Calculated properties

Sb replacing Si at the (112)[1-10] STGB in C11b MoSi2, substituting on the most open Si site, one solute atom per 0.82 nm²
functional: DFT (r2SCAN)
remark: not checked against measurements
ΔE_seg from a substitutional site in bulk MoSi2 (negative = attractive): -0.81 eV

Mo on the Si site at the coincidence interface between tetragonal MoSi2(110) and Ta-terminated TaN(0001) in the WC structure, substituting for Si 1.0 Å from the interface plane, one antisite atom per 0.71 nm², matched at 4:9 surface cells, rotated by 0.1°, TaN strained by 2.8% and 2.5%
functional: DFT (r2SCAN)
remark: not checked against measurements; an idealized interface, with no sites tried inside the TaN
ΔE_seg from a substitutional site in bulk MoSi2 (negative = attractive): -2.86 eV

Mo replacing Si at the coincidence heterointerface of the tetragonal polymorph of MoSi2, (110) face, and the Ti-terminated (111) face of TiN, substituting on the most open Si site, one antisite atom per 0.71 nm², matched at 4:9 surface cells, rotated by 0.1°, TiN strained by 0.9% and 0.6%
functional: DFT (r2SCAN)
remark: not checked against measurements; an idealized interface, with no sites tried inside the TiN
ΔE_seg from a substitutional site in bulk MoSi2 (negative = attractive): -2.16 eV

S substituting for Si at the coincidence interface of tetragonal MoSi2(110) with N-terminated wurtzite AlN(000-1), substituting for Si 0.8 Å from the interface plane, one solute atom per 0.71 nm², matched at 4:9 surface cells, rotated by 0.1°, AlN strained by -2.8% and -3.1%
functional: DFT (r2SCAN)
remark: not checked against measurements; an idealized interface, with no sites tried inside the AlN
ΔE_seg from a substitutional site in bulk MoSi2 (negative = attractive): -1.35 eV

Cl substituting for Si at the coincidence interface of tetragonal MoSi2(110) with β-Si3N4(0001), substituting for Si 3.4 Å from the interface plane, one solute atom per 0.53 nm², matched at 3:1 surface cells, rotated by 29.9°, Si3N4 strained by 3.1% and 2.8%
functional: DFT (r2SCAN)
remark: not checked against measurements; an idealized interface, with no sites tried inside the Si3N4
ΔE_seg from a substitutional site in bulk MoSi2 (negative = attractive): -1.88 eV

C substituting for Si at the coincidence interface of tetragonal MoSi2(110) with Si-terminated 3C-SiC(111), substituting for Si 0.8 Å from the interface plane, one solute atom per 0.71 nm², matched at 4:9 surface cells, rotated by 0.1°, SiC strained by -2% and -2.3%
functional: DFT (r2SCAN)
remark: not checked against measurements; an idealized interface, with no sites tried inside the SiC; a lower, rearranged form isn't counted; the solute relaxes over 1 Å off that site
ΔE_seg from a substitutional site in bulk MoSi2 (negative = attractive): -1.72 eV

B substituting for Si at the metastable form of the coincidence interface of tetragonal MoSi2(110) with O-terminated α-quartz SiO2(0001), substituting on the most compressed Si site, one solute atom per 1.59 nm², matched at 9:7 surface cells, rotated by 19°, SiO2 strained by 4.4% and 4%
functional: DFT (r2SCAN)
remark: not checked against measurements; an idealized interface, with no sites tried inside the SiO2; the partner has distorted; the clean interface may be only metastable; the host has moments that may be an artifact
ΔE_seg from a substitutional site in bulk MoSi2 (negative = attractive): -0.55 eV

S substituting for Si at the coincidence interface of tetragonal MoSi2(110) with bcc Ta(110), one solute atom per 1.06 nm², matched at 3:7 surface cells, rotated by 24.7°, Ta strained by 1.4% and -3.1%
functional: DFT-PBEsol
remark: not checked against measurements; an idealized interface, with no sites tried inside the Ta
impurity segregation energy at the most favourable site with respect to a substitutional lattice site in bulk MoSi2 (negative = exothermic): -1.10 eV

Si substituting for Mo at the coincidence interface of tetragonal MoSi2(110) with Ti(0001), one antisite atom per 0.71 nm², matched at 4:9 surface cells, rotated by 0.1°, Ti strained by 2.8% and 2.5%
functional: DFT-PBEsol
remark: not checked against measurements; an idealized interface, with no sites tried inside the Ti
impurity segregation energy at the most favourable site with respect to a substitutional lattice site in bulk MoSi2 (negative = exothermic): -4.52 eV

Si substituting for Mo at the coincidence interface of tetragonal MoSi2(110) with Ru(0001), substituting on the most open Mo site, one antisite atom per 1.24 nm², matched at 7:19 surface cells, rotated by 4.2°, Ru strained by 1.6% and 1.3%
functional: DFT (r2SCAN)
remark: not checked against measurements; an idealized interface, with no sites tried inside the Ru; a lower structure may exist; a lower, rearranged form isn't counted
ΔE_seg from a substitutional site in bulk MoSi2 (negative = attractive): -3.94 eV